Calculated properties

CsBaAs (space group Pnma) was studied in r²SCAN+rVV10, where its electron effective mass m* equals 0.54 mₑ.
Within r²SCAN+rVV10, tetragonal Hg₆TlSe₄Br₅ (space group I4/m) is found to have an electron effective mass m* of 0.39 mₑ.
Within DFT-r2SCAN, rhombohedral ScAgS₂ (space group R3m) is found to have an electron effective mass m* of 0.84 mₑ.
triclinic KC₄O₃SF₉ (space group P1̄) was studied in r²SCAN+rVV10, where its electron effective mass m* equals 2.80 mₑ.
Within DFT-r2SCAN, hexagonal Ru₂YBa₃O₉ (space group P6₃/mmc) is found to have an electron effective mass m* of 9.50 mₑ.
triclinic C₂₂H₂₄S₂ (space group P1̄) was studied in r²SCAN+rVV10, where its electron effective mass m* equals 8.70 mₑ.
monoclinic NpPO₄F (space group P2₁/c) was studied in DFT-r2SCAN, where its electron effective mass m* equals 14.00 mₑ.
rhombohedral Ac₂SF₄ (space group R3̄m) was studied in DFT-r2SCAN, where its electron effective mass m* equals 0.73 mₑ.